Calculations on TiO2 (100) (P4_2/mnm) with a KErTe2 (0001) overlayer, lattice match 2 with r²SCAN+rVV10 yield an interface separation energy of 0.468 J/m^2, a shortest interfacial contact distance of 2.61 Å and an interfacial dipole energy of -3.46 eV.
Calculations on Sb2Te3 (0001) with a CaMoO4 (112) overlayer, lattice match 2 with r²SCAN+rVV10 yield an interface separation energy of 0.285 J/m^2, a shortest interfacial contact distance of 2.93 Å and an interfacial dipole energy of 0.146 eV.